Simulation summary

Formula, System, Method, Remark, N–H bond length in charge state 0 [Å], "Harmonic N-H bond-stretching frequency, q = 0 [cm-1]", "Anharmonic N–H stretching frequency, charge state 0 [cm-1]", "Harmonic N-D bond-stretching wavenumber, charge state q = 0 [cm-1]", "ν_anh(N-D), charge 0 [cm-1]"
B on Si's site with added H near the interface of nitrided SiO2 on 4H-SiC(11-20), 1.9 Å into the 4H-SiC from interface 1, DFT (r2SCAN), one site in one model; this method missed its lab check, 1.024, 3397, 3250, 2482, 2403